DFT-HSE06 predicts that a substitutional vanadium impurity at the Ga site in beta-gallium oxide (on the 4i site with 6 O neighbours at a mean 2.00 Å) (remark: this method missed its lab check on levels) has a zero-phonon line (ZPL) for hole capture at q = 0 of 2.37 eV, a d_FC (hole capture, initial charge state 0) of 0.94 eV, an avg. phonon energy (h⁺ capture at q = 0) of 78 meV, a lower limit of the Huang-Rhys parameter for hole capture at q = 0 of 12.1, a crossing-point barrier for nonradiative multiphonon hole capture by the center in charge state 0 of 0.54 eV and an emission peak energy for radiative hole capture in charge state 0 of 1.43 eV.
DFT-r2SCAN gives an O atom (bonded to 2 In and 1 Zn; 3.20 Å from the defect) at an O vacancy (charge 0; the missing O was bonded to 2 In and 2 Zn; nearest metals Zn at 1.7 Å, In at 1.7 Å, In at 2.3 Å, Zn at 3.0 Å and Ga at 3.5 Å) in In-Ga-Zn oxide (amorphous, 1:1:2 metal atomic ratio) (remark: such values missed their lab check; a learned potential made the glass; the structure isn't a minimum in HSE06) a ¹⁷O quadrupolar coupling constant C_Q of 5.61 MHz and a quadrupolar asymmetry of 0.45.